Calculated properties

gaseous SiCl2(py), name: dichloro(pyridine)silicon by G0W0@ωB97X-D3(BJ)//ωB97X-D3(BJ) -> negative of the energy of occupied level 13 relative to vacuum, counted from the highest, degenerate levels grouped 16.7 eV, negative of the energy of occupied level 14 relative to vacuum, counted from the highest, degenerate levels grouped 17.3 eV, negative of the energy of occupied level 15 relative to vacuum, counted from the highest, degenerate levels grouped 17.5 eV, negative of the energy of occupied level 16 relative to vacuum, counted from the highest, degenerate levels grouped 19.2 eV
gaseous NbF4(NEtMe), name: (ethylmethylamido)tetrafluoroniobium by G0W0@ωB97X-D3(BJ)//ωB97X-D3(BJ) (remark: not checked against measurements) -> negative of the energy of occupied level 13 relative to vacuum, counted from the highest, degenerate levels grouped 16.2 eV, negative of the energy of occupied level 14 relative to vacuum, counted from the highest, degenerate levels grouped 16.3 eV, negative of the energy of occupied level 15 relative to vacuum, counted from the highest, degenerate levels grouped 16.4 eV, negative of the energy of occupied level 16 relative to vacuum, counted from the highest, degenerate levels grouped 16.8 eV, negative of the energy of occupied level 17 relative to vacuum, counted from the highest, degenerate levels grouped 17.0 eV, negative of the energy of occupied level 18 relative to vacuum, counted from the highest, degenerate levels grouped 17.4 eV